Simulation summary

[r2SCAN] BeHg3Te4 [I-42m]: density = 7.35 g cm⁻³, E_hull (compound itself excluded from the hull) = 18 meV atom⁻¹, cohesive energy (E_coh) = 2.03 eV per atom
[r²SCAN+U] Ti3Cr5Li4O16 [P2]: density = 4.01 g cm⁻³, E_hull (compound itself excluded from the hull) = 6 meV atom⁻¹
[r²SCAN+U] NiGeO3 [R3c]: density = 6.30 g cm⁻³, E_hull (compound itself excluded from the hull) = 85 meV atom⁻¹
[r²SCAN+rVV10] Bi2Ir [Pnnm]: density = 13.50 g cm⁻³, E_hull (compound itself excluded from the hull) = 26 meV atom⁻¹, cohesive energy (E_coh) = 4.26 eV per atom, DOS at EF = 0.36 per eV per atom
[r2SCAN] Y6Sr2BaO12 [P-6]: density = 5.47 g cm⁻³, E_hull (compound itself excluded from the hull) = 16 meV atom⁻¹, cohesive energy (E_coh) = 6.66 eV per atom
[r²SCAN+rVV10] Bi10Te3 [R-3m]: density = 8.95 g cm⁻³, E_hull (compound itself excluded from the hull) = 9 meV atom⁻¹, cohesive energy (E_coh) = 2.62 eV per atom, DOS at EF = 0.05 per eV per atom
[r2SCAN] Cu17Y2 [R-3m]: density = 8.20 g cm⁻³, E_hull (compound itself excluded from the hull) = 9 meV atom⁻¹, cohesive energy (E_coh) = 4.03 eV per atom, DOS at EF = 0.44 per eV per atom
[r2SCAN] Zn2Ni6C [Fm-3m]: density = 8.72 g cm⁻³, E_hull (compound itself excluded from the hull) = -55 meV atom⁻¹, cohesive energy (E_coh) = 4.42 eV per atom, DOS at EF = 0.12 per eV per atom
[OFR2] Ni4Ti3Mg [R-3m]: density = 6.27 g cm⁻³, DOS at EF = 0.82 per eV per atom
[r²SCAN+rVV10] Ga4CdSb4S [R3m]: density = 5.44 g cm⁻³, E_hull (compound itself excluded from the hull) = 8 meV atom⁻¹, cohesive energy (E_coh) = 3.09 eV per atom
[r2SCAN] Ca2Ba3Si2N6 [C2/c]: density = 4.69 g cm⁻³, E_hull (compound itself excluded from the hull) = -36 meV atom⁻¹, cohesive energy (E_coh) = 4.95 eV per atom
[r²SCAN+rVV10] scheelite-type potassium perrhenate: density = 4.91 g cm⁻³, E_hull (compound itself excluded from the hull) = -206 meV atom⁻¹, cohesive energy (E_coh) = 5.45 eV per atom; vs experimental value: density 4.68 g/cm³ (tetragonal)
[r2SCAN] Dy2CO [I4_1/amd]: density = 9.70 g cm⁻³, E_hull (compound itself excluded from the hull) = -46 meV atom⁻¹, DOS at EF = 0.05 per eV per atom
[r2SCAN] Rh5LaAs2 [Immm]: density = 9.94 g cm⁻³, E_hull (compound itself excluded from the hull) = 11 meV atom⁻¹, DOS at EF = 0.56 per eV per atom
[r²SCAN+rVV10] CdGaSbS [R3m]: density = 5.21 g cm⁻³, E_hull (compound itself excluded from the hull) = 14 meV atom⁻¹, cohesive energy (E_coh) = 3.04 eV per atom
[r²SCAN+rVV10] CaYSi2 [Pmmn]: density = 3.43 g cm⁻³, E_hull (compound itself excluded from the hull) = 4 meV atom⁻¹, cohesive energy (E_coh) = 4.82 eV per atom, DOS at EF = 0.38 per eV per atom
[r2SCAN] Cu3LaS3 [R-3]: density = 5.37 g cm⁻³, E_hull (compound itself excluded from the hull) = 38 meV atom⁻¹, cohesive energy (E_coh) = 4.53 eV per atom
[r2SCAN] PdPr2BaO5 [P4/mbm]: density = 7.30 g cm⁻³, E_hull (compound itself excluded from the hull) = -36 meV atom⁻¹
[r²SCAN+rVV10] magnesium sulfate [Cmcm]: density = 3.09 g cm⁻³, E_hull (compound itself excluded from the hull) = -92 meV atom⁻¹, cohesive energy (E_coh) = 4.87 eV per atom; vs experimental value: density 2.93 g/cm³; MgSO4 (phase not stated): cohesive energy 4.668 eV per atom (from formation enthalpy)
[r²SCAN+U] V2MgO4 [I4_1/a]: density = 4.22 g cm⁻³, E_hull (compound itself excluded from the hull) = -32 meV atom⁻¹; vs experimental value: V2MgO4 (spinel, Fd-3m): density 4.246 g/cm³ (X-ray density)
[r2SCAN] Sr4GeN4 [C2/c]: density = 4.86 g cm⁻³, E_hull (compound itself excluded from the hull) = 24 meV atom⁻¹, cohesive energy (E_coh) = 4.11 eV per atom
[r2SCAN] BiLuBa2O6 [R-3]: density = 8.09 g cm⁻³, E_hull (compound itself excluded from the hull) = -98 meV atom⁻¹, cohesive energy (E_coh) = 5.45 eV per atom
[r2SCAN] Cd2OSe [I-42d]: density = 6.16 g cm⁻³, E_hull (compound itself excluded from the hull) = 84 meV atom⁻¹, cohesive energy (E_coh) = 2.80 eV per atom
[r2SCAN] Mg3TaIr4 [Im-3m]: density = 14.20 g cm⁻³, E_hull (compound itself excluded from the hull) = 45 meV atom⁻¹, cohesive energy (E_coh) = 5.77 eV per atom, DOS at EF = 0.25 per eV per atom
[r2SCAN] Bi2Tl3K3 [Cmcm]: density = 6.24 g cm⁻³, E_hull (compound itself excluded from the hull) = 0 meV atom⁻¹, cohesive energy (E_coh) = 2.01 eV per atom, DOS at EF = 0.25 per eV per atom
[r2SCAN] Cr3Si-type PtNb3: density = 11.38 g cm⁻³, E_hull (compound itself excluded from the hull) = -15 meV atom⁻¹, cohesive energy (E_coh) = 6.70 eV per atom, DOS at EF = 1.36 per eV per atom; vs experimental value: density 11.5 g/cm³
[r²SCAN+rVV10] RhPSe [P2_13]: density = 7.21 g cm⁻³, E_hull (compound itself excluded from the hull) = 19 meV atom⁻¹, cohesive energy (E_coh) = 4.78 eV per atom; vs experimental value: density 7.26 g/cm³ (pyrite type, 298 K, ordered, X-ray density)
[r2SCAN] Ruddlesden-Popper Mo2Sr3O7: density = 5.79 g cm⁻³, E_hull (compound itself excluded from the hull) = 1 meV atom⁻¹, cohesive energy (E_coh) = 5.75 eV per atom, DOS at EF = 0.38 per eV per atom
[PBEsol] half-Heusler NiMgSb: density = 6.27 g cm⁻³, E_hull (compound itself excluded from the hull) = -47 meV atom⁻¹, DOS at EF = 0.48 per eV per atom
[r2SCAN] Mo4Gd4O11 [Pbam]: density = 8.02 g cm⁻³, E_hull (compound itself excluded from the hull) = -43 meV atom⁻¹, cohesive energy (E_coh) = 6.57 eV per atom
[r2SCAN] Sm2Ge2O7 [C2/m]: density = 5.69 g cm⁻³, E_hull (compound itself excluded from the hull) = 24 meV atom⁻¹
[r2SCAN] MnCo2Ge [Fm-3m]: density = 8.87 g cm⁻³, E_hull (compound itself excluded from the hull) = -44 meV atom⁻¹, cohesive energy (E_coh) = 4.41 eV per atom, DOS at EF = 0.31 per eV per atom